Calculated properties

Within r²SCAN+rVV10, a-Ta0.86Zr0.14O2.43 (remark: a learned potential made the glass) is found to have a density ρ of 7.317 g/cm^3, a Young's modulus of 96.227 GPa, an average cation coordination number of 5.690, an average bond length of 1.979 Å and a formation energy per atom of -3.098 eV/atom.
Within r²SCAN+rVV10, a-Hf0.83Al0.17OxNy (N/(N+O) = 0.05) (remark: a learned potential made the glass) is found to have a Cahill-Pohl lower limit to the thermal conductivity at room temperature of 0.98 W/mK, a high-temperature minimum thermal conductivity (Cahill model) of 1.1 W/mK, a longitudinal sound velocity of 5.11 km s⁻¹ and a shear wave speed of 2.66 km s⁻¹.